N12-SX predicts that a (100) slab of tetragonal NaBaAgSnSe4 (space group #82) (14.8 Å film) has an EA of 3.74 eV.

HSE06 predicts that a (11-20) slab of trigonal intermetallic CoAg (space group #156) (8.1 Å film) has a computed VBM–CBM gap of 0.00 eV.

r2SCAN gives Ti3Mo3PtAl (space group R3) a DOS near EF (about ±0.4 eV) of 0.877 states/eV per atom.

PBEsol predicts that Au substituting for Cu in MgCuIn4 (space group I4/mcm) (1 in 4) has a DOS near EF (about ±0.4 eV) of 0.300 states/eV per atom.

LDA gives a nanosheet of monoclinic calcium lead bromide CaPb2Br6 (space group #12) (1 layer) an EA of 4.17 eV.

LDA gives a nickel substitutional on vanadium in hexagonal VB2 (1 in 8) (remark: doubtful: it includes the strain energy of another functional's geometry) a substitution energy of 3.11 eV.

PBEsol predicts that VPd5 (space group Cmmm) has a net magnetic moment μ of 0.09 Bohr magnetons per atom.

r2SCAN predicts that a cadmium substitutional on calcium in rhombohedral barium calcium bismuth oxide Ba2CaBiO6 (space group #148) (1 in 4) has a DOS near EF (about ±0.4 eV) of 0.824 states/eV per atom.

vdW-DF-cx gives a thallium substitutional on indium in tetragonal copper indium aluminum selenide Cu2InAlSe4 (space group #121) (1 in 4) (remark: doubtful: it includes the strain energy of another functional's geometry) a substitution energy of 0.86 eV.

MS0 gives a rhenium substitutional on molybdenum in A15 Mo3Al (space group #223) (1 in 24) (remark: doubtful: it includes the strain energy of another functional's geometry) a substitution energy of 0.06 eV.

SOGGA gives a neutral hydrogen interstitial defect in trigonal barium zirconium chromium oxide Ba3ZrCr2O9 (space group #164) (30-atom cell) a DOS near EF (about ±0.4 eV) of 0.326 states/eV per atom, a spin polarisation of the electronic states near the Fermi level of 97.27 %, a net μ_spin per cell of 9.001 Bohr magnetons and a maximum spin magnetic moment on a single atom of 2.129 Bohr magnetons.

MACE-MPA-0 (machine-learned potential) gives tetragonal intermetallic Ti2AgAuZn4 (space group #123) a V/N of 16.1 Å3/atom.

PET-OMat-S (machine-learned potential) predicts that monoclinic Ta8Nb2C7S (space group #9) (far pair) has a binding energy Eb of the defect pair (negative for attraction) of -0.430 eV.

PBEsol gives orthorhombic intermetallic Rh3Cu5 (space group #65) (remark: doubtful) a net magnetic moment μ of 0.14 Bohr magnetons per atom.

WC predicts that a (001) slab of orthorhombic intermetallic YZr5Zn6 (space group #71) (7.1 Å film) has a work function φ of 3.28 eV.

LDA (VWN) predicts that the (001) surface of B19 WIr (space group Pmma) (19.2 Å film) (remark: doubtful: it includes the strain energy of another functional's geometry) has a surface energy γ of 2.98 J/m2.

r2SCAN predicts that a neutral Na-on-Hg antisite in NaHgSe (space group C2/m) (24-atom cell) has a mean radial displacement of the defect's first coordination shell (positive outward) of 0.317 Å and a maximum host-atom displacement of 0.772 Å.

SevenNet-l3i5 (machine-learned potential) predicts that a neutral aluminum antisite on the magnesium site (6-fold site) in rhombohedral magnesium gallium aluminum oxide Mg2GaAl3O8 (space group #160) (56-atom cell, from the pure elements) has a defect formation enthalpy ΔHf of -0.19 eV.

HSE06 predicts that PbGe2F6 (space group C2/m) has an electron band mass of 0.76 m0.

SOGGA11-X gives a neutral germanium antisite on the tin site in orthorhombic Sn2Ge3Si3 (space group #38) (32-atom cell) a computed largest spacing between adjacent energy levels near the Fermi level of 1.862 eV and a computed electronic gap between occupied and empty levels of 1.862 eV.

rVV10 predicts that a neutral tellurium antisite on the tin site (next to 5 Se and 1 Te) in monoclinic Sn2Se3Te (space group #6) (24-atom cell) (remark: doubtful: it relaxed to a cell whose proportions differ from the given one's by over 8%) has a DOS near EF (about ±0.4 eV) of 0.394 states/eV per atom.

HSE06 predicts that a neutral copper antisite on the scandium site (next to 3 Cu, 4 Ni and 1 Pd) in rhombohedral intermetallic Sc4PdNi2Cu (space group #166) (32-atom cell) has a DOS near EF (about ±0.4 eV) of 0.492 states/eV per atom.

PBEsol gives a (001) slab of monoclinic RuAsSe (space group #4) (8.5 Å film) a surface energy γ of 1.09 J/m2.

HISS gives a (111) slab of intermetallic Mg3Ga (about 12 Å thick, with In for the outermost Ga) a work function φ of 3.80 eV.

HLE17 gives monoclinic thallium indium sulfide Tl5InS4 (space group #12) a reciprocal of the direction-averaged inverse hole effective mass of 0.719 m0.

r²SCANh predicts that Sr4SbAsBr2 (space group I-4m2) has a computed VBM–CBM gap of 1.93 eV.

rVV10 gives a selenium substitutional on sulfur (site 4 of 4) in monoclinic tantalum sulfide TaS4 (space group #15) (1 in 32) (remark: doubtful: the cell isn't fully relaxed) a substitution energy of 0.37 eV.

PBEsol gives tetragonal barium tin germanide BaSn2Ge2 (space group #139) a min. optical phonon freq. at Γ (imag. as negative) of 62.18 1/cm.

HSE06+D3 predicts that a sheet of GaSeF (space group Pnnm) (1 layer) has a computed VBM–CBM gap of 4.20 eV.

r²SCAN+SOC predicts that a selenium substitutional on sulfur (next to 3 Co and 1 S) in rhombohedral cobalt copper sulfide Co3CuS8 (space group #148) (1 in 16) (remark: doubtful: it includes the strain energy of another functional's geometry) has a substitution energy of 0.21 eV.

LDA predicts that a (100) slab of double perovskite Sr2CuOsO6 (5.3 Å film) (remark: doubtful: it includes the strain energy of another functional's geometry) has a surface energy γ of 1.05 J/m2.

PET-OMat-S (machine-learned potential) gives a (10-10) slab of hexagonal niobium palladium silicide NbPdSi (space group #189) (3.7 Å film) a surface energy γ of 1.99 J/m2.